First-principles data

diffusion of the O vacancy along the (-101) twin boundary in monoclinic HfO2, charge 0
functional: PBEsol
remark: the same calculation in r2SCAN missed its lab check; not relaxed in its magnetic state
migration activation energy Ea,m parallel to [010]: 2.08 eV
lowest-direction migration energy relative to bulk: -0.31 eV
migration barrier in the easiest direction minus the bulk's, plus the segregation energy: -0.47 eV

RuSi in Pm-3m, K_Ru defect
functional: optB86b-vdW on r2SCAN geometries
remark: not checked against measurements; may not be converged with the cell's size
solution energy of K relative to bulk K and bulk Ru: 7.05 eV

Si, nearest-neighbor Se_Si–Cl_i pair, charge 0, spin 1/2, about Cs symmetry, nucleus: Si with 3 Si at 2.34 to 2.35 Å and 1 Se at 2.41 Å, 4.15 Å from the atom with the most spin
functional: r2SCAN on HSE06 geometries
remark: probably depends on the cell's size; sensitive to the k-mesh
site spin magnetisation (Voronoi-cell integration): 0.059 electrons

amorphous In-Ga oxide (In:Ga = 1:5), Ga atom (bonded to 4 O; 2.12 Å from the defect) at an O vacancy (charge +2; the missing O was bonded to 1 In and 2 Ga; nearest metals Ga at 2.1 Å, Ga at 2.3 Å, In at 2.4 Å, Ga at 3.1 Å and Ga at 3.2 Å)
functional: r2SCAN
remark: such values missed their lab check; a learned potential made the glass; includes a lasting rearrangement of the glass
C_Q (e²qQ/h) of ⁷¹Ga: 29.5 MHz
EFG asymmetry parameter η: 0.70